We ran PBEsol on HSE06 geometries on a Ge-on-Zr substitution next to a Ge-on-Zr substitution in monoclinic zirconium oxide (charge +1, spin 1/2, about Ci symmetry, nucleus: Zr with 7 O at 2.01 to 2.31 Å, 2.26 Å from the atom with the most spin, mean of 2 alike) and found that its quadrupole coupling eQVzz/h of ⁹¹Zr is -34.5 MHz and its net spin on the atom (in its Voronoi cell) is 0.000 electrons.